- D0a NbPt3, r2SCAN-relaxed structure, a < c < b: HSE06 + Boltzmann transport with a constant relaxation time (remark: the same calculation in r2SCAN missed its lab check on Hall coefficients for a constant mean free path; so anisotropic that a polycrystal's value can lie far from the mean) ordinary Hall coefficient for B ∥ a and ωcτ ≪ 1 at 295 K (RH < 0 for electrons) 8.54 ×10⁻¹⁰ m³/C, ordinary Hall coefficient R0 at 295 K in a weak field parallel to b (negative for electron-like carriers) 6.19 ×10⁻¹⁰ m³/C, low-field ordinary Hall coefficient RH at 295 K for B ∥ c 3.42 ×10⁻¹⁰ m³/C, 295 K ordinary Hall coeff. (low field, avg. over directions, − for electrons, + for holes) 6.05 ×10⁻¹⁰ m³/C
- Y2B3C2 (space group Cmmm), r2SCAN structure, axes a < c < b: r²SCAN + Boltzmann transport with a constant relaxation time (remark: this method missed its lab check on Hall coefficients for a constant mean free path; a component's sign depends on the scattering that is assumed) ordinary Hall coefficient for B ∥ a and ωcτ ≪ 1 at 295 K (RH < 0 for electrons) 0.618 ×10⁻¹⁰ m³/C, ordinary Hall coefficient R0 at 295 K in a weak field parallel to b (negative for electron-like carriers) -0.732 ×10⁻¹⁰ m³/C, low-field ordinary Hall coefficient RH at 295 K for B ∥ c 4.63 ×10⁻¹⁰ m³/C, 295 K ordinary Hall coeff. (low field, avg. over directions, − for electrons, + for holes) 1.51 ×10⁻¹⁰ m³/C
- EuGe2-type strontium digermanide: RPBE + Boltzmann transport with electron-phonon scattering (remark: the same calculation in r2SCAN missed its lab check on Hall coefficients for a constant mean free path; so anisotropic that a polycrystal's value can lie far from the mean) ordinary Hall coefficient for B ∥ a and ωcτ ≪ 1 at 295 K (RH < 0 for electrons) 120 ×10⁻¹⁰ m³/C, low-field ordinary Hall coefficient RH at 295 K for B ∥ c 111 ×10⁻¹⁰ m³/C, 295 K ordinary Hall coeff. (low field, avg. over directions, − for electrons, + for holes) 117 ×10⁻¹⁰ m³/C, phonon-limited Hall mobility at 295 K from direction-averaged transport coefficients 160 cm2/V·s
- LuAg2 (space group I4/mmm, No. 139), after r2SCAN structural relaxation: LAK + Boltzmann transport with a constant relaxation time (remark: the same calculation in r2SCAN missed its lab check on Hall coefficients for a constant mean free path) ordinary Hall coefficient for B ∥ a and ωcτ ≪ 1 at 295 K (RH < 0 for electrons) -3.50 ×10⁻¹⁰ m³/C, low-field ordinary Hall coefficient RH at 295 K for B ∥ c 0.701 ×10⁻¹⁰ m³/C, 295 K ordinary Hall coeff. (low field, avg. over directions, − for electrons, + for holes) -2.10 ×10⁻¹⁰ m³/C
- Ca5Au3 (space group I4/mcm, No. 140), after r2SCAN structural relaxation: r²SCAN+SOC + Boltzmann transport with a constant mean free path (remark: the same calculation in r2SCAN missed its lab check; a component's sign depends on the scattering that is assumed) ordinary Hall coefficient for B ∥ a and ωcτ ≪ 1 at 295 K (RH < 0 for electrons) -8.80 ×10⁻¹⁰ m³/C, low-field ordinary Hall coefficient RH at 295 K for B ∥ c 3.38 ×10⁻¹⁰ m³/C, 295 K ordinary Hall coeff. (low field, avg. over directions, − for electrons, + for holes) -4.74 ×10⁻¹⁰ m³/C
- BaAlGe (space group P-6m2, No. 187), after r2SCAN structural relaxation: LAK + Boltzmann transport with a constant relaxation time (remark: the same calculation in r2SCAN missed its lab check on Hall coefficients for a constant mean free path; the lattice has imaginary phonons at 295 K in one or more functionals; so anisotropic that a polycrystal's value can lie far from the mean) ordinary Hall coefficient for B ∥ a and ωcτ ≪ 1 at 295 K (RH < 0 for electrons) 5.37 ×10⁻¹⁰ m³/C, low-field ordinary Hall coefficient RH at 295 K for B ∥ c -2.63 ×10⁻¹⁰ m³/C, 295 K ordinary Hall coeff. (low field, avg. over directions, − for electrons, + for holes) 2.70 ×10⁻¹⁰ m³/C
- Ta3Sb (space group Pm-3n, No. 223), after r2SCAN structural relaxation: PBEsol + Boltzmann transport with a constant relaxation time (remark: the same calculation in r2SCAN missed its lab check on Hall coefficients for a constant mean free path) ordinary Hall coefficient R0 in the weak-field limit at 295 K (negative for electron-like carriers) 1.90 ×10⁻¹⁰ m³/C
- YPd3S4 (space group Pm-3n, No. 223), after r2SCAN structural relaxation: r²SCAN+SOC + Boltzmann transport with a constant mean free path (remark: the same calculation in r2SCAN missed its lab check; the mean Hall coefficient's sign depends on the scattering that is assumed) ordinary Hall coefficient R0 in the weak-field limit at 295 K (negative for electron-like carriers) 2.48 ×10⁻¹⁰ m³/C